With r2SCAN meta-GGA, we obtain for the Au<sub>Pt</sub> defect in LaPt<sub>2</sub>PdSi<sub>2</sub> (space group C2/m, #12) (1 out of 8) a unit-cell parameter a of 7.311 Å, a length of lattice vector b of 4.222 Å, a c-axis length of 7.099 Å, an average of the 7 shortest interatomic distances from the doping site of 2.746 Å and a volume change per atom of 0.926 %.

With r2SCAN meta-GGA, we obtain for C substituting for N (next to 6 Nb) in Nb3MoN4 (space group P-6m2) (25% C) a unit-cell parameter a of 2.976 Å, a c-axis length of 11.07 Å, an average of the 6 shortest interatomic distances from the doping site of 2.181 Å and a volume change per atom of 1.020 %.

Calculations on S substituting for O (site 1 of 2) in BaO2 (space group Cmce) (1 in 16) with r2SCAN meta-GGA yield a unit-cell parameter a of 13.70 Å, a length of lattice vector b of 8.133 Å, a c-axis length of 7.954 Å, an average distance from the dopant site to its nearest neighbor of 1.690 Å and a volume change per atom of 4.476 %.

Calculations on NpH<sub>3</sub> (space group P-3m1, #164) with DFT (PBEsol) yield a unit-cell parameter a of 3.612 Å and a c-axis length of 6.497 Å.

Calculations on Y<sub>3</sub>GaSe<sub>2</sub> (space group Immm, #71) with r2SCAN meta-GGA yield a unit-cell parameter a of 4.014 Å, a length of lattice vector b of 5.820 Å, a c-axis length of 12.66 Å, a crystallographic density D<sub>x</sub> of 5.550 g cm⁻³, a ⟨d<sub>NN</sub>⟩ of 2.897 Å and a shortest interatomic distance of 2.883 Å.

Calculations on InBi<sub>2</sub> (space group P6/mmm, #191) with r2SCAN meta-GGA (remark: doubtful: the k-mesh, or the interpolation on it, may be too coarse) yield a unit-cell parameter a of 5.735 Å and a c-axis length of 3.297 Å.

With r2SCAN meta-GGA, we obtain for Hf substituting for Ta (site 3 of 3) in Ta3WO6 (space group R3) (1 in 12) (remark: doubtful: the cells may differ in a second way, such as a distortion that only some of them made, so their differences needn't come from the stated change) a unit-cell parameter a of 4.886 Å, a c-axis length of 16.57 Å and a volume change per atom of 1.496 %.

With rVV10, we obtain for the Al<sub>V</sub> defect in 1T-VS<sub>2</sub> (with 11.1% aluminum) a unit-cell parameter a of 3.285 Å, a c-axis length of 5.755 Å, an average of the 6 shortest interatomic distances from the doping site of 2.386 Å and a volume change per atom of 1.492 %.